formula; space group; theory; result
tetragonal InPbKCl₄; I4mm; r²SCAN+rVV10; "nearest neighbours (In–Cl) 2.59 Å; nearest neighbours (Pb–Cl) 2.77 Å; nearest neighbours (K–Cl) 3.03 Å"
monoclinic Nb₅TaTe₁₂; C2/m; r²SCAN+rVV10; "nearest neighbours (Ta–Te) 2.79 Å; nearest neighbours (Nb–Te) 2.80 Å"
tetragonal Pd₅ScB; P4/mmm; r2SCAN; "nearest neighbours (Pd–B) 2.32 Å; nearest neighbours (Sc–Pd) 2.70 Å"
trigonal Al₂Pt₂MgSr; P-3m1; r2SCAN; "nearest neighbours (Pt–Al) 2.54 Å; nearest neighbours (Mg–Al) 2.84 Å; nearest neighbours (Sr–Pt) 3.44 Å"
orthorhombic Al₂Ni₂Ca₃; Pbcm; r2SCAN; "nearest neighbours (Ni–Al) 2.47 Å; nearest neighbours (Ca–Ni) 2.85 Å; nearest neighbours (Ca–Al) 2.95 Å"
orthorhombic GaInAuZr; Pmmm; r2SCAN; "nearest neighbours (Au–In) 2.92 Å; nearest neighbours (Zr–Ga) 2.92 Å"
Yb2WO6; P2/c; r2SCAN; "nearest neighbours (W–O) 1.84 Å; nearest neighbours (Yb–O) 2.21 Å"
monoclinic CoZrSc; Cm; r2SCAN; "nearest neighbours (Sc–Co) 2.59 Å; nearest neighbours (Zr–Co) 2.62 Å"
orthorhombic PtRu₅Ta₆; Immm; r2SCAN; "nearest neighbours (Ta–Ru) 2.69 Å; nearest neighbours (Ta–Pt) 2.80 Å"
monoclinic IrBa₃LiO₆; C2/c; r2SCAN; "nearest neighbours (Ir–O) 1.93 Å; nearest neighbours (Li–O) 2.17 Å; nearest neighbours (Ba–O) 2.61 Å"
C6H11Cl3O2; P21; r²SCAN+rVV10; "nearest neighbours (H–O) 0.98 Å; nearest neighbours (C–H) 1.09 Å; nearest neighbours (C–Cl) 1.80 Å"
monoclinic PdIrLa₄; C2/c; r2SCAN; "nearest neighbours (La–Ir) 2.77 Å; nearest neighbours (La–Pd) 2.86 Å"
tetragonal ordered Rb₀.₅K₀.₅EuAs; P4mm; r²SCAN+rVV10; "nearest neighbours (Eu–As) 3.03 Å; nearest neighbours (K–As) 3.32 Å; nearest neighbours (Rb–As) 3.38 Å"
monoclinic CrRb₂O₃; C2/c; r²SCAN+U; "nearest neighbours (Cr–O) 1.75 Å; nearest neighbours (Rb–O) 2.77 Å"
orthorhombic PdRu₅Ta₆; Immm; r2SCAN; "nearest neighbours (Ta–Ru) 2.70 Å; nearest neighbours (Ta–Pd) 2.79 Å"
tetragonal ZnPd₂Zr₃; P4/mmm; r2SCAN; "nearest neighbours (Zr–Zn) 2.88 Å; nearest neighbours (Zr–Pd) 2.89 Å"
monoclinic Y₆AsTe₃Se₂; C2/m; r²SCAN+rVV10; "nearest neighbours (Y–As) 2.81 Å; nearest neighbours (Y–Se) 2.86 Å; nearest neighbours (Y–Te) 3.11 Å"
monoclinic Sn₂CuBa₂F₁₄; C2/c; r2SCAN; "nearest neighbours (Cu–F) 1.81 Å; nearest neighbours (Sn–F) 1.93 Å; nearest neighbours (Ba–F) 2.55 Å"
monoclinic La₂P₄O₁₃; C2/c; r2SCAN; "nearest neighbours (P–O) 1.48 Å; nearest neighbours (La–O) 2.35 Å"
monoclinic MnTi₄Zr; C2/m; r2SCAN; "nearest neighbours (Ti–Mn) 2.41 Å; nearest neighbours (Zr–Mn) 2.77 Å"
tetragonal RuMnCaAs₂; I-4m2; r2SCAN; "nearest neighbours (Mn–As) 2.46 Å; nearest neighbours (Ru–As) 2.46 Å; nearest neighbours (Ca–As) 3.18 Å"
LaPdGa3; I4mm; r2SCAN; "nearest neighbours (Pd–Ga) 2.48 Å; nearest neighbours (La–Ga) 3.23 Å"
tetragonal SnPd₅Ca₂; I4mm; r2SCAN; "nearest neighbours (Pd–Sn) 2.81 Å; nearest neighbours (Pd–Pd) 2.84 Å; nearest neighbours (Ca–Pd) 2.86 Å"
monoclinic SrLiRbI₄; P2₁/m; r²SCAN+rVV10; "nearest neighbours (Li–I) 2.67 Å; nearest neighbours (Sr–I) 3.26 Å; nearest neighbours (Rb–I) 3.52 Å"